At the PBE+U level, TiZrSr2O6 in P4mm shows a computed band gap of 2.4 eV.
According to r2SCAN, SnPbHf2O6 in Amm2 (+2% biaxial strain in the (010) plane, other dimensions held) has a hole mass (harmonic mean over directions) of 0.665 m_e and a mean in-plane stress, positive in tension of 5.975 GPa.
At the LDA (VWN) level, RuNiCu2Al4 in Pmmm shows a density of states within about 0.2 eV of the Fermi level of 0.353 states/eV per atom.
At the PBE0 level, BiBa2ScO6 in P4/mmm (remark: doubtful: the step to a band edge, which was taken from another method's bands, may not hold here) shows a computed band gap of 0.8 eV.
According to HSE06, AlAuAsBr in R3m has a computed band gap of 1.8 eV.
According to optB88-vdW, Ta4HfC5 in C2/m has a density of states within about 0.2 eV of the Fermi level of 0.275 states/eV per atom.
According to PET-OMAD-S (machine-learned potential), GaSbTe3 in Cc has a shear modulus (Hill average) of 12.06 GPa, a Young's modulus (Hill average) of 30.47 GPa, a Poisson's ratio (Hill average) of 0.264, a longitudinal speed of sound in a polycrystal of 2.522 km/s, a transverse speed of sound in a polycrystal of 1.429 km/s and an elastic Debye temperature of 148.6 K.
At the rigid-ion Morse (force field) level, Si3GeO8 in Pmmm (under uniaxial strain of +1.5% in the [100] direction, other dimensions fixed) shows an energy relative to the unstrained cell of 3.397 meV/atom and a uniaxial stress, positive in tension of 8.224 GPa.
According to PBE, InScO3 in R32 ((0001) in-plane biaxial strain of +2%) (remark: doubtful) has a hole mass (harmonic mean over directions) of 1.652 m_e.
According to r2SCAN, Ru4Ge3Si in R3 ((0001) in-plane biaxial strain of +2%) has a lattice constant a of 6.985 Å, a lattice constant c of 8.190 Å, a density of 9.359 g/cm³, a mean distance to the nearest neighbour of 2.424 Å, a shortest distance from Ru to its first shell of neighbours of 2.383 Å and a longest distance from Ru to its first shell of neighbours of 3.025 Å.
At the r2SCAN level, KCsClI in R3m (shear strain of +3.38% between the [1-100] and [0001] directions) shows an energy relative to the unstrained cell of 1.696 meV/atom and a shear stress of 0.375 GPa.
At the PBEsol level, BiIn3O6 in R3 (-1% biaxial strain in the (0001) plane) shows a volume of 13 Å³ per atom.
At the GLLB-SC level, CaSnCl4 in P4/nmm (at 3 GPa) shows a computed smallest direct gap of 4.978 eV.
At the PBE level, Sn3Hf3N8 in P-6 shows a bulk modulus of 117 GPa.
According to PBEsol, Ta6CN2 in C2/m ((001) in-plane biaxial strain of +1.2%) has a density of states within about 0.2 eV of the Fermi level of 0.389 states/eV per atom, an energy relative to the unstrained cell of 4.192 meV/atom and a mean in-plane stress, positive in tension of 4.552 GPa.
According to PBE, ZnSnO3 in R3c (+0.75% uniaxial strain along [0001]) has a mean transverse strain of -0.188 %.